Computed values

1. monoclinic IGZO [P2/m], Co replacing Ga (CoGa), Ga and Zn ordered in rows, charge -1, spin 3/2, about Cs symmetry, nucleus: Co with 5 O at 2.00 to 2.26 Å, part of the defect and with the most spin: PBEsol on HSE06 geometries (remark: transition-metal guests' couplings missed their lab check; the orbital term is left out, and may be large) isotropic hyperfine coupling constant of ⁵⁹Co -128 MHz, axial part (A_∥ − A_iso)/2 of the ⁵⁹Co hyperfine coupling -16.0 MHz
2. cubic boron nitride [F-43m], Co replacing B (CoB), charge +1, spin 1/2, about Cs symmetry, nucleus: Co with 4 N at 1.74 to 1.75 Å, part of the defect and with the most spin: DD-PBE0 on HSE06 geometries (remark: transition-metal guests' couplings missed their lab check; the orbital term is left out, and may be large) isotropic hyperfine coupling constant of ⁵⁹Co -72.5 MHz, axial part (A_∥ − A_iso)/2 of the ⁵⁹Co hyperfine coupling -140 MHz
3. HfSiO4 [I41/amd], Co on Hf's site, charge -2, spin 3/2, about Cs symmetry, nucleus: Co with 6 O at 2.05 to 2.33 Å, part of the defect and with the most spin: r²SCAN on HSE06 geometries (remark: transition-metal guests' couplings missed their lab check; the orbital term is left out, and may be large; in a test radical the isotropic part was over 25% off the all-electron value) isotropic hyperfine coupling constant of ⁵⁹Co -156 MHz, axial part (A_∥ − A_iso)/2 of the ⁵⁹Co hyperfine coupling -11.9 MHz